DFT results

ruthenium metal (P6_3/mmc), S bound to a monovacancy, S adjacent to 9 Ru by r2SCAN+rVV10 on rescaled r2SCAN geometries (remark: not checked against measurements; the small cell strains the interstitial, raising its energy) -> ZPE-uncorrected E_bind(S_i–vacancy) with attraction taken as positive 5.15 eV, energy released when the vacancy captures an interstitial S atom (positive if exothermic, with r²SCAN zero-point correction) 5.20 eV
tungsten disilicide (I4/mmm), S bound to the Si vacancy, 5 W and 9 Si around the sulfur atom by r²SCAN (remark: not checked against measurements) -> ZPE-uncorrected E_bind(S_i–vacancy) with attraction taken as positive 7.02 eV, vacancy trapping energy of interstitial sulfur with zero-point correction (positive when trapping is favorable) 7.05 eV
trinickel aluminide (Pm-3m), S bound to the Al vacancy, S adjacent to 12 Ni by RPBE on rescaled r2SCAN geometries (remark: not checked against measurements; run without spin, though r2SCAN would give the crystal moments) -> ZPE-uncorrected E_bind(S_i–vacancy) with attraction taken as positive 2.53 eV, energy released when the vacancy captures an interstitial S atom (positive if exothermic, with r²SCAN zero-point correction) 2.59 eV
tantalum monocarbide (Fm-3m), S bound to the C vacancy, 6 Ta and 12 C around the sulfur atom by r2SCAN+rVV10 on rescaled r2SCAN geometries (remark: not checked against measurements; the small cell strains the interstitial, raising its energy) -> ZPE-uncorrected E_bind(S_i–vacancy) with attraction taken as positive 6.00 eV, energy released when the vacancy captures an interstitial S atom (positive if exothermic, with r²SCAN zero-point correction) 6.00 eV
VSi2 (P6222), S trapped at a vacancy of Si, S next to 5 V and 7 Si by PBEsol on rescaled r2SCAN geometries (remark: not checked against measurements) -> ZPE-uncorrected E_bind(S_i–vacancy) with attraction taken as positive 6.92 eV, energy released when the vacancy captures an interstitial S atom (positive if exothermic, with r²SCAN zero-point correction) 6.93 eV